Simulation summary

Q: What does HSE06 ΔSCF on r²SCAN+rVV10 geometries give for a C atom (in a molecule with no bond to the surface; bonded to 2 H, N and C) of intact adsorbed (3-aminopropyl)triethoxysilane on amorphous SiO2 with 4.1 Si-CH3 per nm² (coverage 0.69 per nm²) (remark: its lab check passed, but had no case like this; one small patch, and a learned potential made the glass)?
A: The C 1s core-level binding energy (CLBE, from the surface's pre-adsorption vacuum level, aligned to one measured peak) is 289.97 eV.